Calculated properties

| Formula | Space group | System | Method | Remark | Result |
|---|---|---|---|---|---|
| LuPd2Si | Pnma | - | r²SCAN+D3(BJ)-ATM | - | density of states N(E) averaged over approximately E_F ± 0.4 eV 0.354 states/eV per atom |
| Sr2NiGe2 | C2/m | - | LDA | - | density of states N(E) averaged over approximately E_F ± 0.4 eV 0.631 states/eV per atom |
| Ti5CrC2N4 | P1 | neutral C monovacancy (next to 2 Cr and 4 Ti), 24-atom cell | PBEsol | doubtful | density of states N(E) averaged over approximately E_F ± 0.4 eV 0.425 states/eV per atom; spin polarization P close to the Fermi level 0.98 %; total magnetization of the cell 0.257 μ_B; maximum atom-resolved spin moment 1.277 μ_B |
| SrPtNiGa2 | P4/nmm | neutral native Sr interstitial, 30-atom cell | N12 | - | density of states N(E) averaged over approximately E_F ± 0.4 eV 0.526 states/eV per atom |
| Ta4SeS7 | R3m | - | rVV10 | - | density of states N(E) averaged over approximately E_F ± 0.4 eV 0.475 states/eV per atom; isotropic shear modulus μ (Hill approximation) 22.33 GPa; Hill-averaged Young's modulus 57.57 GPa; highest Γ-point phonon frequency of the simulation cell 353.9 1/cm; mixing energy relative to TaSe2 and TaS2 in the R-3m structure 0.482 meV atom⁻¹; VRH Poisson's ratio 0.289 |
| Hg2NbF6 | P-31m | neutral F monovacancy, 27-atom cell | HSE12s | - | density of states N(E) averaged over approximately E_F ± 0.4 eV 0.029 states/eV per atom |
| AlB3PSb3 | Pm | - | PBEsol | - | density of states N(E) averaged over approximately E_F ± 0.4 eV 0.193 states/eV per atom |
| ScIn3Ti2Zn2N2 | Fmmm | - | r2SCAN | - | density of states N(E) averaged over approximately E_F ± 0.4 eV 0.609 states/eV per atom |